DFT results

ZrScN₂ (R3̄m), (112̄0) surface plane, 11.2 Å slab; HISS (remark: doubtful: it includes the strain energy of another functional's geometry); γ_surf 3.17 J/m2
ZnAl (P4/nmm), (100) surface, 9.8 Å film; optB88-vdW (remark: doubtful: it includes the strain energy of another functional's geometry); γ_surf 0.79 J/m2
ordered RuGe₀.₅Si₀.₅ (Fm3̄m), (110) surface plane, 8.4 Å slab; r2SCAN meta-GGA; γ_surf 1.48 J/m2
Ti4AlSnC2 (P-6m2), (11-20) surface, 6.2 Å film; PET-OMat-S (machine-learned potential); γ_surf 2.08 J/m2
Sn₂Pb₂SeTe₃ (C2/m), (010) surface plane, 4.4 Å slab; DFT (PBEsol); γ_surf 0.25 J/m2
Sn₂La₄O (I4/mmm), (100) surface plane, 9.6 Å slab; HSE06 hybrid DFT (remark: doubtful: it includes the strain energy of another functional's geometry); γ_surf 0.85 J/m2
CsCl-type TlSm, (110) surface plane, 11.0 Å slab; SevenNet-l3i5 (machine-learned potential); γ_surf 0.51 J/m2
ordered InP₀.₄As₀.₆ (C2), (100) surface plane, 9.5 Å slab; HSE06 hybrid DFT; γ_surf 0.85 J/m2